Simulation summary

| Formula | Case | Functional | Remark | Result |
|---|---|---|---|---|
| bare β-Si3N4(0001) | surface Si atom (bonded to 3 N, and to F of the adsorbate; 0.3 Å below the adsorbate-free surface's top heavy atom) beside intact adsorbed CHF3, coverage 0.67 per nm² | HSE06 ΔSCF on r2SCAN+rVV10 geometries | its lab check passed, but had no case like this; the surface is metastable, as it has a lower form; at best metastable, as a reacted form is lower | BE(Si 2p3/2) relative to E_vac of the surface prior to adsorption (single-line experimental calibration) 107.59 eV; binding energy offset of the silicon 2p3/2 photoemission peak from the substrate's own peak 0.78 eV |
| Si0.5Ge0.5(100)-2×1 with 1 ML of Cl (one on every dimer atom) | surface Si atom (bonded to 3 Ge, and to F of the adsorbate; 3.3 Å below the adsorbate-free surface's top heavy atom) beside reacted ClF3 (split into Cl (on Si) and 3 × F (on Si)), coverage 0.82 per nm² | PBEsol ΔSCF on r2SCAN+rVV10 geometries | one random arrangement of the alloy; other products may be lower | BE(Si 2p3/2) relative to E_vac of the surface prior to adsorption (single-line experimental calibration) 106.25 eV; binding energy offset of the silicon 2p3/2 photoemission peak from the substrate's own peak 0.89 eV |
| dimerized Si(100) (2×1) with a monolayer of H, one on each dimer atom | surface Si atom (bonded to 3 Si, and to Cu of the adsorbate; 0.1 Å below the adsorbate-free surface's top heavy atom) beside the adsorbed product of the step Si-H* + Cu(hfac)2 → Si-Cu(hfac)* + Hhfac, coverage 0.85 per nm² | r2SCAN ΔSCF on r2SCAN+rVV10 geometries | its lab check passed, but had no case like this; the product may have lower forms | BE(Si 2p3/2) relative to E_vac of the surface prior to adsorption (single-line experimental calibration) 103.87 eV; binding energy offset of the silicon 2p3/2 photoemission peak from the substrate's own peak 0.02 eV; Si 2p3/2 initial-state shift vs. the substrate line 0.11 eV; Si 2p3/2 XPS shift due to final-state effects, measured from the substrate's own peak -0.09 eV |
| (101) surface of α-cristobalite SiO2 with a single-silanol density of 4.9 nm⁻² | Si atom (in H5O3Si2; bonded to 3 H and Si) of the adsorbed product of the step O-SiH2(SiH3)* + O3 → O-SiH(SiH3)(OOOH)* (earlier: Si3H8 binds at O-H and loses SiH3 as SiH4), coverage 0.61 per nm² | HSE06 ΔSCF on r2SCAN+rVV10 geometries | its lab check passed, but had no case like this; the product may have lower forms | BE(Si 2p3/2) relative to E_vac of the surface prior to adsorption (single-line experimental calibration) 106.04 eV; binding energy offset of the silicon 2p3/2 photoemission peak from the substrate's own peak -2.65 eV |
| clean TiN(100) | Si atom (bonded to 2 F, and to N of the surface) of intact adsorbed SiF2, coverage 0.86 per nm² | RPBE ΔSCF on r2SCAN+rVV10 geometries | its lab check passed, but had no case like this | Si 2p3/2 core-level binding energy (CLBE, Fermi-level reference, aligned to one measured peak) 101.34 eV |
| hydroxylated (1-102)-oriented α-Al2O3 slab with 4.1 singly coordinated and 4.1 bridging OH groups per nm² | Si atom (in Cl3Si; bonded to 3 Cl, and to O of the surface) of reacted SiCl4 (split into Cl3Si (on O) and Cl (on Al)), coverage 0.82 per nm² | PBEsol ΔSCF on r2SCAN+rVV10 geometries | its lab check passed, but had no case like this; other products may be lower | BE(Si 2p3/2) relative to E_vac of the surface prior to adsorption (single-line experimental calibration) 109.13 eV |
| Pt(111) (clean surface) | Si atom (in Cl3Si; bonded to 3 Cl, and to Pt of the surface) of the adsorbed product of the step SiCl4 → SiCl3* + Cl*, coverage 0.94 per nm² | PBEsol ΔSCF on r2SCAN+rVV10 geometries | its lab check passed, but had no case like this; the program warned about the relaxation's electronic state; the product may have lower forms | Si 2p3/2 core-level binding energy (CLBE, Fermi-level reference, aligned to one measured peak) 101.33 eV |
| clean (-111) face of ZrO2 in the monoclinic phase | Si atom (in Br3Si; bonded to 3 Br, and to O of the surface) of reacted SiBr4 (split into Br3Si (on O and Zr) and Br (on Zr)), coverage 0.75 per nm² | PBEsol ΔSCF on r2SCAN+rVV10 geometries | its lab check passed, but had no case like this; other products may be lower | BE(Si 2p3/2) relative to E_vac of the surface prior to adsorption (single-line experimental calibration) 108.31 eV |
| bare AlN(10-10) | Si atom (in C5H16NSi2; bonded to N and 3 C) of reacted SiMe3(NHSiMe3) (split into C5H16NSi2 (on Al and N) and CH3 (on Al)), coverage 0.59 per nm² | r2SCAN ΔSCF on r2SCAN+rVV10 geometries | its lab check passed, but had no case like this; other products may be lower | BE(Si 2p3/2) relative to E_vac of the surface prior to adsorption (single-line experimental calibration) 106.15 eV |
| bare monoclinic HfO2(-111) | Si atom (in C4H13N2Si; bonded to H and 2 N, and to O of the surface) of the adsorbed product of the step SiH(NMe2)3 → SiH(NMe2)2* + NMe2*, coverage 0.76 per nm² | HSE06 ΔSCF on r2SCAN+rVV10 geometries | its lab check passed, but had no case like this; the product may have lower forms | BE(Si 2p3/2) relative to E_vac of the surface prior to adsorption (single-line experimental calibration) 107.61 eV |
| bare CoSi2(111), ending in a Si-Co-Si trilayer | surface Si atom (bonded to 3 Co and 2 Si, and to Si of the adsorbate; level with the adsorbate-free surface's top heavy atom) beside reacted SiBr4 (split into Br2Si (on Co and Si) and 2 × Br (on Co and Si)), coverage 0.91 per nm² | r2SCAN ΔSCF on r2SCAN+rVV10 geometries | its lab check passed, but had no case like this; other products may be lower | Si 2p3/2 core-level binding energy (CLBE, Fermi-level reference, aligned to one measured peak) 98.83 eV; binding energy offset of the silicon 2p3/2 photoemission peak from the substrate's own peak -0.56 eV; Si 2p3/2 initial-state shift vs. the substrate line -0.43 eV; Si 2p3/2 XPS shift due to final-state effects, measured from the substrate's own peak -0.13 eV |
| bare 4H-SiC(11-20) | surface Si atom (bonded to 3 C, and to S of the adsorbate; 0.1 Å below the adsorbate-free surface's top heavy atom) beside intact adsorbed EtSH, coverage 0.93 per nm² | r2SCAN ΔSCF on r2SCAN+rVV10 geometries | its lab check passed, but had no case like this; at best metastable, as a reacted form is lower | BE(Si 2p3/2) relative to E_vac of the surface prior to adsorption (single-line experimental calibration) 105.65 eV; binding energy offset of the silicon 2p3/2 photoemission peak from the substrate's own peak 0.11 eV; Si 2p3/2 initial-state shift vs. the substrate line 0.03 eV; Si 2p3/2 XPS shift due to final-state effects, measured from the substrate's own peak 0.08 eV |